Calculated properties

SrPt3Al2 intermetallic (space group P6/mmm)
functional: PBEsol + spin-orbit coupling
phonon-limited resistivity at 300 K: 13.0 μΩ cm